DFT results

[DFT-HSE06] ZrVO4 in P2/c, #13: ion-clamped dielectric constant = 5.53, index of refraction (n) = 2.35, n_max − n_min = 0.160, R (below Eg) = 0.163, electronic polarizability = 8.98 Å³ per formula unit
[DFT-HSE06] gamma-BaAlF5 in P21: ion-clamped dielectric constant = 2.16, index of refraction (n) = 1.47, n_max − n_min = 0.009, R (below Eg) = 0.036, electronic polarizability = 6.26 Å³ per formula unit
[r2SCAN and r2SCAN+rVV10] CdInPSe in R3m, #160: ion-clamped dielectric constant = 8.17, ionic dielectric constant = 3.20, index of refraction (n) = 2.86, n_max − n_min = 0.025, R (below Eg) = 0.232, electronic polarizability = 18.1 Å³ per formula unit
[DFT-HSE06] TaTeO5 in P1, #1: ion-clamped dielectric constant = 4.78, index of refraction (n) = 2.19, n_max − n_min = 0.211, R (below Eg) = 0.139, electronic polarizability = 11.6 Å³ per formula unit
[DFT-r2SCAN] Y2MoO3(SeO3)3 in P-1: ion-clamped dielectric constant = 4.02, ionic dielectric constant = 6.79, index of refraction (n) = 2.00, n_max − n_min = 0.165, R (below Eg) = 0.112, electronic polarizability = 28.4 Å³ per formula unit
[r2SCAN+U and HSE06] triplite-type Co2(PO4)F (remark: has imaginary modes): ion-clamped dielectric constant = 2.98, index of refraction (n) = 1.73, n_max − n_min = 0.020, R (below Eg) = 0.071, electronic polarizability = 8.47 Å³ per formula unit, max. polar LO freq. = 1150 cm-1
[DFT-HSE06] Ba2ZrSnO6 in Fm-3m, #225: ion-clamped dielectric constant = 4.09, index of refraction (n) = 2.02, n_max − n_min = 0.000, R (below Eg) = 0.114, electronic polarizability = 17.5 Å³ per formula unit
[DFT-HSE06] Sr2ScTaO6 in C2/m: ion-clamped dielectric constant = 4.04, index of refraction (n) = 2.01, n_max − n_min = 0.012, R (below Eg) = 0.112, electronic polarizability = 15.7 Å³ per formula unit
[r2SCAN and r2SCAN+rVV10] Ba2SiSe4 in P21/m: ion-clamped dielectric constant = 5.18, ionic dielectric constant = 7.73, index of refraction (n) = 2.28, n_max − n_min = 0.047, R (below Eg) = 0.152, electronic polarizability = 29.2 Å³ per formula unit
[DFT-HSE06] TlCuThSe3 in Cmcm: ion-clamped dielectric constant = 7.36, index of refraction (n) = 2.71, n_max − n_min = 0.233, R (below Eg) = 0.213, electronic polarizability = 26.2 Å³ per formula unit
[DFT-r2SCAN] CuAsP in P2_1/c, #14: ion-clamped dielectric constant = 16.1, ionic dielectric constant = 0.40, index of refraction (n) = 4.01, n_max − n_min = 0.225, R (below Eg) = 0.361, electronic polarizability = 10.6 Å³ per formula unit
[DFT-HSE06] CsMo3Br3Cl4 in P-31c, #163: ion-clamped dielectric constant = 3.76, index of refraction (n) = 1.94, n_max − n_min = 0.008, R (below Eg) = 0.102, electronic polarizability = 36.5 Å³ per formula unit
[DFT-HSE06] Ca3P2 in C2/m: ion-clamped dielectric constant = 6.12, index of refraction (n) = 2.47, n_max − n_min = 0.072, R (below Eg) = 0.180, electronic polarizability = 20.3 Å³ per formula unit
[DFT-HSE06] N2TeS2 in C2/m: ion-clamped dielectric constant = 8.55, index of refraction (n) = 2.92, n_max − n_min = 1.666, R (below Eg) = 0.241, electronic polarizability = 20.1 Å³ per formula unit
[DFT-HSE06] Zn3GeTe2F6 in C2: ion-clamped dielectric constant = 4.28, index of refraction (n) = 2.07, n_max − n_min = 0.239, R (below Eg) = 0.121, electronic polarizability = 25.5 Å³ per formula unit
[r2SCAN+U and HSE06] Mg2InWO6 in P1, #1: ion-clamped dielectric constant = 4.26, ionic dielectric constant = 10.8, index of refraction (n) = 2.06, n_max − n_min = 0.048, R (below Eg) = 0.120, electronic polarizability = 13.9 Å³ per formula unit